Simulation summary

At the LAK ΔSCF on r2SCAN geometries level, a hydroxyl's O at interstitial H (charge +1) in a-InGaZnO4 at a low density of 5.24 g/cm³ (remark: a learned potential made the glass; some sites aren't minima in HSE06; some sites include a lasting rearrangement of the glass) shows a scatter (1σ) of the core-level O 1s binding-energy shift (over 31 sites) of 0.45 eV.